When interstitial O in amorphous In-Ga-O with an In/Ga atomic ratio of 3/1 is calculated with r²SCAN (remark: a learned potential made the glass; not checked against measurements, and a related check on crystals missed), the SD of the (0/-2) CTL over sites is 0.12 eV.

When the V_O+H complex in a-InSnO with In:Sn = 1:1 is calculated with DD-PBE0 (remark: a learned potential made the glass; not checked against measurements; some of its traps are shallow in r2SCAN, and may ionise in a larger cell; leaves out sites that trap nothing; at some sites another trap is over 1 eV lower), the SD of the (+1/-1) CTL over sites is 0.48 eV and the transition energy E(+1/-1), standard deviation over sites, after any downhill jump in each charge state is 0.41 eV.